[r²SCAN+rVV10 shifted to the HSE06 gap] C20H17O2P in Cc, monoclinic: direct absorption onset at α = 1 μm⁻¹ = 4.53 eV, calculated excess of the optical onset over the energy gap = 0.24 eV, direct absorption onset at α = 10 μm⁻¹ = 4.60 eV, linear absorption coefficient (direct transitions, 589 nm) = 0.00 per μm, ideal solar cell efficiency η (thickness L = 0.5 μm, direct absorption) = 0.0 %
[r²SCAN+rVV10 shifted to the HSE06 gap] NaBaYBr6 in P-31c, trigonal: direct absorption onset at α = 1 μm⁻¹ = 5.69 eV, calculated excess of the optical onset over the energy gap = 0.09 eV, direct absorption onset at α = 10 μm⁻¹ = 5.77 eV, linear absorption coefficient (direct transitions, 589 nm) = 0.00 per μm, ideal solar cell efficiency η (thickness L = 0.5 μm, direct absorption) = 0.0 %
[r²SCAN shifted to the HSE06 gap] ZnSiO3 in Ibam, orthorhombic: direct absorption onset at α = 1 μm⁻¹ = 5.94 eV, calculated excess of the optical onset over the energy gap = 0.23 eV, direct absorption onset at α = 10 μm⁻¹ = 7.04 eV, linear absorption coefficient (direct transitions, 589 nm) = 0.00 per μm, ideal solar cell efficiency η (thickness L = 0.5 μm, direct absorption) = 0.0 %
[r²SCAN shifted to the HSE06 gap] K2Ca3Si3O10 in P-1, triclinic: direct absorption onset at α = 1 μm⁻¹ = 6.87 eV, calculated excess of the optical onset over the energy gap = 1.01 eV, direct absorption onset at α = 10 μm⁻¹ = 7.81 eV, linear absorption coefficient (direct transitions, 589 nm) = 0.00 per μm, ideal solar cell efficiency η (thickness L = 0.5 μm, direct absorption) = 0.0 %
[r²SCAN+rVV10 shifted to the HSE06 gap] ZnBeTe2 in I-42d, tetragonal: direct absorption onset at α = 1 μm⁻¹ = 3.41 eV, calculated excess of the optical onset over the energy gap = 0.63 eV, direct absorption onset at α = 10 μm⁻¹ = 3.72 eV, linear absorption coefficient (direct transitions, 589 nm) = 0.00 per μm, ideal solar cell efficiency η (thickness L = 0.5 μm, direct absorption) = 1.4 %
[r²SCAN+U shifted to the HSE06 gap] Cs3TiF6 in Immm: direct absorption onset at α = 1 μm⁻¹ = 5.67 eV, calculated excess of the optical onset over the energy gap = 2.47 eV, direct absorption onset at α = 10 μm⁻¹ = 8.42 eV, linear absorption coefficient (direct transitions, 589 nm) = 0.00 per μm, ideal solar cell efficiency η (thickness L = 0.5 μm, direct absorption) = 0.2 %
[r²SCAN shifted to the HSE06 gap] NaTl3Nb4O9(PO4)2 in Ama2, orthorhombic: direct absorption onset at α = 1 μm⁻¹ = 3.98 eV, calculated excess of the optical onset over the energy gap = 0.25 eV, direct absorption onset at α = 10 μm⁻¹ = 4.26 eV, linear absorption coefficient (direct transitions, 589 nm) = 0.00 per μm, ideal solar cell efficiency η (thickness L = 0.5 μm, direct absorption) = 0.1 %
[r²SCAN+U shifted to the HSE06 gap] NaCoScCl6 in P-31c, trigonal: direct absorption onset at α = 1 μm⁻¹ = 4.46 eV, calculated excess of the optical onset over the energy gap = 0.03 eV, direct absorption onset at α = 10 μm⁻¹ = 5.21 eV, linear absorption coefficient (direct transitions, 589 nm) = 0.00 per μm, ideal solar cell efficiency η (thickness L = 0.5 μm, direct absorption) = 0.0 %
[r²SCAN+U shifted to the HSE06 gap] KVHBP2O9 in P-1, triclinic: direct absorption onset at α = 1 μm⁻¹ = 3.27 eV, calculated excess of the optical onset over the energy gap = 0.04 eV, direct absorption onset at α = 10 μm⁻¹ = 5.42 eV, linear absorption coefficient (direct transitions, 589 nm) = 0.00 per μm, ideal solar cell efficiency η (thickness L = 0.5 μm, direct absorption) = 1.7 %
[r²SCAN shifted to the HSE06 gap] CsKNaH3 in P21/m: direct absorption onset at α = 1 μm⁻¹ = 4.15 eV, calculated excess of the optical onset over the energy gap = 0.34 eV, direct absorption onset at α = 10 μm⁻¹ = 4.51 eV, linear absorption coefficient (direct transitions, 589 nm) = 0.00 per μm, ideal solar cell efficiency η (thickness L = 0.5 μm, direct absorption) = 0.0 %
[r²SCAN+rVV10 shifted to the HSE06 gap] C22H16N2O8 in P-1: direct absorption onset at α = 1 μm⁻¹ = 3.23 eV, calculated excess of the optical onset over the energy gap = 0.00 eV, direct absorption onset at α = 10 μm⁻¹ = 3.25 eV, linear absorption coefficient (direct transitions, 589 nm) = 0.00 per μm, ideal solar cell efficiency η (thickness L = 0.5 μm, direct absorption) = 2.7 %
[r²SCAN shifted to the HSE06 gap] NaLa4AuO8 in Cmmm, orthorhombic: direct absorption onset at α = 1 μm⁻¹ = 4.69 eV, calculated excess of the optical onset over the energy gap = 0.97 eV, direct absorption onset at α = 10 μm⁻¹ = 5.43 eV, linear absorption coefficient (direct transitions, 589 nm) = 0.00 per μm, ideal solar cell efficiency η (thickness L = 0.5 μm, direct absorption) = 0.0 %
[r²SCAN shifted to the HSE06 gap] BaMnPoO6 in P312, trigonal: direct absorption onset at α = 1 μm⁻¹ = 3.17 eV, calculated excess of the optical onset over the energy gap = 0.13 eV, direct absorption onset at α = 10 μm⁻¹ = 3.69 eV, linear absorption coefficient (direct transitions, 589 nm) = 0.00 per μm, ideal solar cell efficiency η (thickness L = 0.5 μm, direct absorption) = 2.9 %
[r²SCAN shifted to the HSE06 gap] CaMg2Ti2O7 in Cmc21, orthorhombic: direct absorption onset at α = 1 μm⁻¹ = 4.27 eV, calculated excess of the optical onset over the energy gap = 0.06 eV, direct absorption onset at α = 10 μm⁻¹ = 4.64 eV, linear absorption coefficient (direct transitions, 589 nm) = 0.00 per μm, ideal solar cell efficiency η (thickness L = 0.5 μm, direct absorption) = 0.0 %
[r²SCAN+rVV10 shifted to the HSE06 gap] CaSiSe3 in P21/c, monoclinic: direct absorption onset at α = 1 μm⁻¹ = 3.06 eV, calculated excess of the optical onset over the energy gap = 0.29 eV, direct absorption onset at α = 10 μm⁻¹ = 3.37 eV, linear absorption coefficient (direct transitions, 589 nm) = 0.00 per μm, ideal solar cell efficiency η (thickness L = 0.5 μm, direct absorption) = 3.9 %
[r²SCAN shifted to the HSE06 gap] AgCu2F6 in P21/c: direct absorption onset at α = 1 μm⁻¹ = 2.86 eV, calculated excess of the optical onset over the energy gap = 0.08 eV, direct absorption onset at α = 10 μm⁻¹ = 2.88 eV, linear absorption coefficient (direct transitions, 589 nm) = 0.00 per μm, ideal solar cell efficiency η (thickness L = 0.5 μm, direct absorption) = 6.0 %